DFT results

According to HSE06 hybrid DFT, Ti2WCu4Al [P21/m] (remark: doubtful: it includes the strain energy of another functional's geometry) has a heat of formation of 0.01 eV atom⁻¹.
According to HSE06 hybrid DFT, Al1 Ba1 O8 P2 [P3̄m1] (remark: doubtful: it includes the strain energy of another functional's geometry) has a heat of formation of -2.57 eV atom⁻¹.
At the r2SCAN meta-GGA level, Mn4Al3GaGe4 [I4mm] shows a heat of formation of -0.18 eV atom⁻¹.
According to r2SCAN meta-GGA, Ti3Mo5 [Im-3m] has a heat of formation of -0.06 eV atom⁻¹.
According to GGA-PBEsol, Co4 Hf4 In1 Ir4 Zn3 [P4̄3m] has a heat of formation of -0.51 eV atom⁻¹.
According to HSE06 hybrid DFT, Br6 Ca1 Sn2 [C2/m] (remark: doubtful: it includes the strain energy of another functional's geometry) has a heat of formation of -1.30 eV atom⁻¹.
At the r2SCAN+rVV10 level, As1 Rh1 Zr1 [F4̄3m] (remark: doubtful: it includes the strain energy of another functional's geometry) shows a heat of formation of -1.15 eV atom⁻¹.
According to SOGGA, Br5 Ce1 Cs2 I1 [Cm] has a heat of formation of -1.80 eV atom⁻¹.